Computed values

Task: estimate the r²SCAN result for Zn4OS3 [P-43m].
Answer: electronic permittivity 5.38, ionic permittivity 4.06, refractive index 2.32, birefringence 0.000, reflectance below the gap 0.158 and electronic polarisability 19.7 Å³ per formula unit